{"formula": "TiCo2Be", "sg": "Fm-3m", "case": "biaxial ε_∥ = +2.25%, (110) plane", "xc": "DFT (PBE)", "avg. Fermi velocity v_F [10⁵ m/s]": 3.214}
{"formula": "AgCuAl", "sg": "P3m1", "case": "+4.5% shear strain between [1-100] and [11-20]", "xc": "DFT (PBEsol)", "avg. Fermi velocity v_F [10⁵ m/s]": 9.279, "strain energy [meV atom⁻¹]": 3.831, "shearing stress (τ) [GPa]": 1.828}
{"formula": "Ag2InSn", "sg": "Cmmm", "case": "ε_biax = +2% in the (010) plane, all other strains zero", "xc": "r²SCAN+rVV10", "avg. Fermi velocity v_F [10⁵ m/s]": 11.63}
{"formula": "ZrBr", "sg": "R-3m", "xc": "PBE+D3(BJ)", "avg. Fermi velocity v_F [10⁵ m/s]": 1.946}
{"formula": "LuIn3", "sg": "Pm-3m", "xc": "r2SCAN meta-GGA", "remark": "doubtful", "avg. Fermi velocity v_F [10⁵ m/s]": 7.560}
{"formula": "Bi", "sg": "Fm-3m", "xc": "r2SCAN meta-GGA", "avg. Fermi velocity v_F [10⁵ m/s]": 12.80}
{"formula": "Pt2SbAs", "sg": "P-6m2", "case": "biaxial ε_∥ = +1%, (0001) plane", "xc": "r2SCAN meta-GGA", "avg. Fermi velocity v_F [10⁵ m/s]": 7.401}
{"formula": "Fe2CoPd", "sg": "P4/mmm", "xc": "DFT-LDA", "remark": "doubtful", "avg. Fermi velocity v_F [10⁵ m/s]": 3.426}
{"formula": "CuPt", "sg": "P-6m2", "xc": "r2SCAN meta-GGA", "avg. Fermi velocity v_F [10⁵ m/s]": 8.024}
{"formula": "WMoN2", "sg": "Pmm2", "case": "+2% uniaxial strain along [100]", "xc": "DFT-LDA", "avg. Fermi velocity v_F [10⁵ m/s]": 5.122}
{"formula": "SbTe", "sg": "P63/mmc", "xc": "PBE+D2", "avg. Fermi velocity v_F [10⁵ m/s]": 5.109, "total-energy difference E − E_P-3m1 [meV atom⁻¹]": 399.8}
{"formula": "rock-salt NbN", "xc": "revPBE", "avg. Fermi velocity v_F [10⁵ m/s]": 8.572}
{"formula": "Ti2Ag", "sg": "I4/mmm", "case": "cell parameters taken from Zr2Ag", "xc": "AM05", "avg. Fermi velocity v_F [10⁵ m/s]": 3.123}
{"formula": "L11 NiCu", "sg": "R-3m", "case": "under 4.5 GPa pressure", "xc": "r²SCAN+rVV10", "avg. Fermi velocity v_F [10⁵ m/s]": 3.811}
{"formula": "L12 LaPd3", "sg": "Pm-3m", "xc": "DFT (PBE)", "avg. Fermi velocity v_F [10⁵ m/s]": 7.218, "directionally averaged bare plasma frequency [eV]": 4.447, "orientation-averaged ρλ product [10⁻¹⁶ Ω m²]": 19.13}
{"formula": "rock-salt HfN", "sg": "Fm-3m", "xc": "DFT-LDA", "remark": "doubtful", "avg. Fermi velocity v_F [10⁵ m/s]": 11.00}